First-principles data

## MgPb3Sn2Se6 (P3m1), uniaxial strain ∥ [11-20]: -1%
SevenNet-l3i5 (machine-learned potential) results
V/N: 27.7 Å^3/atom